First-principles data

crystal; system; method; remark; result
wurtzite AlN co-doped with Be on 2.08% of cation sites and O on 2.08% of anion sites; fully relaxed, single Al47BeN47O SQS, single domain; r2SCAN meta-GGA; not checked against measurements; "stiffness coefficient C11 400 GPa; stiffness coefficient C12 135 GPa; stiffness coefficient C13 104 GPa; stiffness coefficient C33 381 GPa; stiffness coefficient C44 122 GPa"
skutterudite rhodium triphosphide; -; RPBE//rev-vdW-DF2; not checked against measurements; ΔH_f(298 K) from Rh(s) and P(s, black), harmonic approximation -0.600 eV per atom
interstitial O in amorphous In-Zn oxide (In:Zn = 1:3); at a site where it rests at charge 0 as a peroxide ion, with O bonded to Zn at 1.98 Å, In at 2.18 Å, and O bonded to Zn at 1.94 Å, Zn at 2.08 Å, In at 2.27 Å, Fermi level at the conduction band minimum, against ½O2; r2SCAN meta-GGA; "a learned potential made the glass; not checked against measurements, and a related check on crystals missed; a single hole may be bound too weakly; one site in one model"; E_f (q = -1) 0.25 eV
process ZnCl(g) + e⁻ → Zn⁺(g) + Cl(g) + 2e⁻; -; ωB97M-V//ωB97X-D3(BJ); not checked against measurements; reaction threshold energy from thermochemistry at 0 K 11.55 eV